Computed values

When BeCdSnSiP4 in I-4 is calculated with PET-OMat-S+D3(BJ) (machine-learned potential), the formation energy is -0.16 eV atom⁻¹.